Computed values

| Formula | Case | Method | Remark | Number of unhealed bond breaks in the slab |
|---|---|---|---|---|
| pristine amorphous Al2O3 surface | one impact of a neutral 25 eV H atom, incident along the normal, aimed at a point 0.1 Å from the highest Al atom, on a line that passes 0.10 Å from Al 0.5 Å below the top and 1.69 Å from O at the top, slab at 0 K | r²SCAN molecular dynamics | not checked against measurements; one trajectory, not a mean; a learned potential made the glass | 0.00 |